DFT (r2SCAN) predicts that SrCa2Pd6Pt3 (space group R-3m) has an average Bader volume per Sr atom of 17.3 Å^3, an average Bader volume per Ca atom of 13.3 Å^3, an average Bader volume per Pd atom of 19.3 Å^3 and an average Bader volume per Pt atom of 21.2 Å^3.
r2SCAN+rVV10 gives Ba2ZnAs2 (space group Cmc21) an average Bader volume per Ba atom of 29.5 Å^3, an average Bader volume per Zn atom of 19.2 Å^3 and an average Bader volume per As atom of 39.8 Å^3.
DFT (r2SCAN) gives Ni2In-type MnFeGe (space group P63/mmc) an average Bader volume per Mn atom of 11.2 Å^3, an average Bader volume per Fe atom of 12.0 Å^3 and an average Bader volume per Ge atom of 16.3 Å^3.
DFT (r2SCAN) predicts that Ca3LaAl8 (space group R3m) has an average Bader volume per Ca atom of 14.6 Å^3, an average Bader volume per La atom of 24.2 Å^3 and an average Bader volume per Al atom of 23.8 Å^3.
DFT (r2SCAN) gives V2FeIr9 (space group P4/mmm) an average Bader volume per V atom of 8.3 Å^3, an average Bader volume per Fe atom of 9.2 Å^3 and an average Bader volume per Ir atom of 15.6 Å^3.
DFT (r2SCAN) predicts that Ba3Sr2Pt2 (space group C2/m) has an average Bader volume per Ba atom of 38.4 Å^3, an average Bader volume per Sr atom of 32.7 Å^3 and an average Bader volume per Pt atom of 46.8 Å^3.
r2SCAN+U gives Rb3Y3NpO8 (space group R-3m) an average Bader volume per Rb atom of 24.9 Å^3, an average Bader volume per Y atom of 13.1 Å^3, an average Bader volume per Np atom of 16.6 Å^3 and an average Bader volume per O atom of 17.3 Å^3.
DFT (r2SCAN) gives Zr5Ru19P12 (space group P-62m) an average Bader volume per Zr atom of 13.7 Å^3, an average Bader volume per Ru atom of 15.1 Å^3 and an average Bader volume per P atom of 13.2 Å^3.
r2SCAN+rVV10 gives LiBe2AlTe4 (space group I-42m) an average Bader volume per Li atom of 3.6 Å^3, an average Bader volume per Be atom of 3.2 Å^3, an average Bader volume per Al atom of 8.2 Å^3 and an average Bader volume per Te atom of 46.5 Å^3.
DFT (r2SCAN) gives La2MgAu4Al3 (space group P-4m2) an average Bader volume per La atom of 22.9 Å^3, an average Bader volume per Mg atom of 6.4 Å^3, an average Bader volume per Au atom of 32.9 Å^3 and an average Bader volume per Al atom of 9.9 Å^3.
DFT (r2SCAN) gives BaLa2H8 (space group Immm) an average Bader volume per Ba atom of 24.7 Å^3, an average Bader volume per La atom of 20.7 Å^3 and an average Bader volume per H atom of 9.7 Å^3.
DFT (r2SCAN) predicts that Ca2Zn (space group I4/mcm) has an average Bader volume per Ca atom of 19.9 Å^3 and an average Bader volume per Zn atom of 53.2 Å^3.
DFT (r2SCAN) gives Hf3Ni2PdAl3 (space group P-62m) an average Bader volume per Hf atom of 14.4 Å^3, an average Bader volume per Ni atom of 21.3 Å^3, an average Bader volume per Pd atom of 27.7 Å^3 and an average Bader volume per Al atom of 10.4 Å^3.
r2SCAN+rVV10 gives CsAgBr2 (space group Cmcm) an average Bader volume per Cs atom of 37.9 Å^3, an average Bader volume per Ag atom of 22.5 Å^3 and an average Bader volume per Br atom of 35.8 Å^3.
DFT (r2SCAN) gives La4Zn2O (space group I4/mmm) an average Bader volume per La atom of 26.9 Å^3, an average Bader volume per Zn atom of 34.0 Å^3 and an average Bader volume per O atom of 13.2 Å^3.
DFT (r2SCAN) predicts that La3Zn8Ga3 (space group C2/m) has an average Bader volume per La atom of 22.3 Å^3, an average Bader volume per Zn atom of 18.0 Å^3 and an average Bader volume per Ga atom of 21.0 Å^3.